DFT results

We ran r²SCAN+rVV10 on O₆Se₂Zr in P2₁, no. 4 and found that its bulk modulus B is 32 GPa.
We ran a photodiode's simulation (drift-diffusion from r²SCAN+rVV10 and HSE06, with an input set by hand) on monoclinic AsSi (wavelength: 580, thickness: 500, diameter: 5, bias: 0, gap: HSE06, bands: semilocal, shift: -0.3) (remark: with an input set by hand) and found that its photodiode 3 dB bandwidth is 34.76 GHz, its quantum efficiency η at λ = 580 nm is 87 %, its η × f_3dB is 30.26 GHz and its saturation photocurrent density is 6277.3 A/cm².
When O₃PdSr₂ in Immm, no. 71 is calculated with an independent-particle absorption spectrum (r²SCAN, shifted to HSE06's gap), the calculated energy of the absorption threshold above the fundamental gap is 1.44 eV, the optical birefringence at 589 nm is 0.227 and the refractive index at 589 nm is 2.23.
We ran DFT-r2SCAN on Au₂Be₃ in Cmcm, no. 63 (wavelength: 633, thickness: 10) and found that its C*_ab is 15, its integrated solar absorptance A_sol of an optically flat surface is 27 %, its daylight transmittance at a film thickness of 10 nm is 40 %, its width of the hyperbolic energy window is 0.00 eV and its ΔR between polarizations at 633 nm is 34 points.